HSEsol predicts that SiC (space group P3m1) (ε_biax = +3% in the (11-20) plane, all other strains zero) has a computed minimum direct band gap of 3.642 eV, a total energy per atom referenced to zero strain of 33.82 meV atom⁻¹ and a direction-averaged in-plane stress σ_ip (positive for tension) of 16.73 GPa. In the lab, unstrained SiC (3C, F-43m) shows a smallest direct gap of 6.0 eV (298 K). GW (G0W0 from r²SCAN) predicts that Ba2Sb2Se5 (space group P21/c) has a computed minimum direct band gap of 2.042 eV. r²SCAN+rVV10 gives Hf3TiS5Se3 (space group P3m1) a computed minimum direct band gap of 0.242 eV. HSE06 gives AlBN2 (space group Pm) a computed minimum direct band gap of 4.473 eV. HSE06+D3(BJ) predicts that HfSSe (space group P3m1) (-1.5% biaxial strain in the (0001) plane) has a computed minimum direct band gap of 2.375 eV. HSE03 gives Zn4Cd2MgO7 (space group R3m) a computed minimum direct band gap of 1.474 eV. HISS predicts that K4SeSO6 (space group P3m1) ((0001) plane strained biaxially by -2%) has a computed minimum direct band gap of 6.539 eV. B1WC predicts that ZnSrBaAs2 (space group Cmc21) has a computed minimum direct band gap of 1.114 eV. HSE06 predicts that NbInO4 (space group P2/c) (+3% [100]/[010] shear strain) has a computed minimum direct band gap of 5.057 eV, a total energy per atom referenced to zero strain of 1.920 meV atom⁻¹ and a σ_shear of 1.722 GPa. r2SCAN predicts that TlK2CsCl4 (space group P2/m) ((001) plane strained biaxially by +0.8%) has a computed minimum direct band gap of 4.580 eV. HSE06 gives GaCd2AgTe4 (space group I-42m) (ε_biax = +1% in the (001) plane, all other strains zero) a computed minimum direct band gap of 1.268 eV, a total energy per atom referenced to zero strain of 1.811 meV atom⁻¹ and a direction-averaged in-plane stress σ_ip (positive for tension) of 0.853 GPa. HSE06 predicts that ZnSiAsP (space group I212121) has a computed minimum direct band gap of 1.903 eV.